silicon carbide [F$\bar{4}$3m], Ga on Si's site at the Si core of the Lomer edge dislocation, Burgers vector 1/2⟨110⟩, line along ⟨110⟩, glide plane (001), core structure: 5/7 ring, one defect per 12.3 Å of line; HSE06 on r2SCAN geometries (remark: the same calculation in r2SCAN missed its lab check in Si; the crystal between the cell's cores is strongly sheared); defect–dislocation binding energy for q = -1, positive for attraction: 0.79 eV; defect–dislocation binding energy for q = 0, positive for attraction: 1.01 eV